Computed values

According to LAK on r2SCAN geometries, an O atom (bonded to 1 Ga and 2 Zn; 3.59 Å from the defect) at interstitial H (charge -1; as H on metal; nearest metals Zn at 1.7 Å, Zn at 1.8 Å, Zn at 2.8 Å, Zn at 3.3 Å and Zn at 3.4 Å) in amorphous Ga-Zn oxide (Ga:Zn = 1:5) (remark: such values missed their lab check; a learned potential made the glass; usually not the lowest form at this charge) has a ¹⁷O quadrupole coupling constant (C_Q) of 4.02 MHz.